Q: What does optB88-vdW//rev-vdW-DF2 give for c-C(CH3)(O)CHCHCHCH/Pt(111) (remark: the same calculation in rev-vdW-DF2 missed its lab check)?
A: The ΔEf (vs. CH4(g), H2O(g), H2(g)) is 5.65 eV.

Q: What does RPBE//rev-vdW-DF2 give for CH3N(CH3)CH2CHN(C)CH3 on Al/Co-terminated CoAl(110) (remark: the same calculation in rev-vdW-DF2 missed its lab check)?
A: The ΔEf (vs. CH4(g), NH3(g), H2(g)) is 8.22 eV.

Q: What does HISS give for a single F-for-O substitution in an amorphous oxide with cation composition In:Ga:Zn = 4:2:3 (averaged over sites, Fermi level at EC, chemical potentials from ½F2 and ½O2) (remark: a learned potential made the glass; not checked against measurements; some of its traps are shallow in r2SCAN, and may ionise in a larger cell)?
A: The ΔEf (charge -1) is 0.30 eV.

Task: estimate the DD-PBE0 result for a single F-for-O substitution in an amorphous oxide with cation composition In:Ga:Zn = 2:1:3 (parent site O, CN = 4: Ga 1.87 Å, Zn 1.97 Å, Zn 2.02 Å, Zn 2.20 Å, Fermi level: CBM, references: ½F2, ½O2) (remark: a learned potential made the glass; not checked against measurements; one site in one model; includes a lasting rearrangement of the glass).
Answer: ΔEf (charge -1) -0.10 eV

Q: What does RPBE//rev-vdW-DF2 give for Ni(CH2CHCH2)(CH2CHCH) adsorbed on Ni/Si-terminated NiSi(111) (remark: the same calculation in rev-vdW-DF2 missed its lab check)?
A: The formation energy with Ni(s), CH4(g) and H2(g) as reference states is 5.86 eV.

Task: estimate the RPBE on r²SCAN geometries result for a neutral N-site vacancy (V_N) in cubic TiN (Fm-3m) (remark: not checked against measurements).
Answer: defect formation energy with N2 as the reference 2.05 eV

Q: What does DFT (r2SCAN) give for N on O's site in amorphous In-Ga-Zn oxide (In:Ga:Zn = 1:3:2) (at an O site originally bonded to Ga at 1.86 Å, Ga at 1.89 Å, In at 2.19 Å, Fermi level at the conduction band minimum, against ½N2 and ½O2) (remark: a learned potential made the glass; not checked against measurements, and a related check on crystals missed; a single hole may be bound too weakly; one site in one model)?
A: The ΔEf (charge 0) is 5.00 eV.

Task: estimate the rev-vdW-DF2 result for Ta(CH3OH)(NH) adsorbed on (10-11)-oriented ε-TaN terminated by nitrogen atoms (remark: this method missed its lab check).
Answer: formation energy (reference states: Ta(s), CH4(g), H2O(g), NH3(g), H2(g)) -0.72 eV

Task: estimate the r²SCAN+rVV10//rev-vdW-DF2 result for atomic O adsorbed on Mo(110) precovered with 7.1 CO per nm² (1.12 nm² cell) (remark: the same calculation in rev-vdW-DF2 missed its lab check on clean surfaces).
Answer: ΔE_form (ref. H2O(g) and H2(g)) -1.79 eV and ΔE_ads relative to the clean surface (positive = weaker adsorption) 0.13 eV

Task: estimate the HSE06 (relaxed in HSE06) result for interstitial O2 in a-InGaZnO4 (cooling rate 270 K/ps) (void-edge site that at charge 0 holds triplet O2 bound end-on to In, O–In = 2.57 Å, distal O not bonded to a metal, Fermi energy at the conduction band bottom, O2 gas as reference) (remark: a learned potential made the glass; not checked against measurements, and a related check on crystals missed; without dispersion; one site in one model).
Answer: ΔEf (charge 0) 0.51 eV, ΔEf (charge -1) -0.29 eV and ΔEf (charge -2) -0.60 eV

Q: What does RPBE//rev-vdW-DF2 give for the CH3CH(CH2)NC(CH3)NCH(CH3)CH3/Co(0001) adsorption system (remark: the same calculation in rev-vdW-DF2 missed its lab check)?
A: The ΔEf (vs. CH4(g), NH3(g), H2(g)) is 9.85 eV.

Task: estimate the optB88-vdW//rev-vdW-DF2 result for Ti(CH3)2Cl2 on Al-terminated gamma-TiAl(110) (remark: the same calculation in rev-vdW-DF2 missed its lab check).
Answer: reaction energy to form it from solid titanium and gaseous CH4, HCl and H2 -3.50 eV

Task: estimate the rev-vdW-DF2 result for atomic Ir adsorbed on Ir(111) precovered with 3.9 CO per nm² (1.03 nm² of surface per periodic cell) (remark: this method missed its lab check on clean surfaces).
Answer: formation energy, Ir(s) reference 2.24 eV and ΔE_ads relative to the clean surface (positive = weaker adsorption) 0.41 eV

Task: estimate the r²SCAN+rVV10//rev-vdW-DF2 result for the SiH2/Ru(10-15) adsorption system (remark: the same calculation in rev-vdW-DF2 missed its lab check; some starts fell apart, so it may be short-lived).
Answer: ΔE_form (ref. SiH4(g) and H2(g)) -2.44 eV

Task: estimate the rev-vdW-DF2 result for CH3C(O)CHC(CH2)O(ads) on (Co,Si)-terminated CoSi(100) (Si precoverage = 15.4 atoms/nm²) (1.17 nm² of surface per periodic cell) (remark: this method missed its lab check on clean surfaces; the surface itself rearranges; an adsorbed state may be short-lived).
Answer: ΔEf (vs. CH4(g), H2O(g), H2(g)) 3.92 eV and ΔE_ads relative to the clean surface (positive = weaker adsorption) -0.01 eV

Task: estimate the RPBE//rev-vdW-DF2 result for CH2CH(ads) on (Al,Sc)-terminated Al3Sc(111) with N preadsorbed at 13.8 nm⁻² (1.16 nm² of surface per periodic cell) (remark: the same calculation in rev-vdW-DF2 missed its lab check on clean surfaces; the surface itself rearranges; the layer rearranges into a higher form than its reference, and a lower one may exist; the layer has a lower arrangement that the search missed; the layer is metastable).
Answer: ΔE_form (ref. CH4(g) and H2(g)) 2.11 eV and ΔE_ads relative to the clean surface (positive = weaker adsorption) -0.68 eV